First-principles data

rhombohedral K₂Cd(SeO₃)₂ (space group No. 166), CB electrons by r²SCAN + spin-orbit coupling => largest ratio of power factor to scattering time at room temperature with a thermopower of at least 100 μV/K in magnitude 3.5 ×10¹⁰ W/(m K² s)